DFT results

Compound; Case; Functional; Remark; Transition level above valence band of GaN (+3/+1) [eV]
F on N's site with added H near the interface of Al2O3 on GaN(0001); 0.4 Å into the GaN from interface 1, the Ga face, (0001), of GaN against Al2O3; HISS; "one site in one model; the same calculation in HSE06 missed its lab check"; 1.97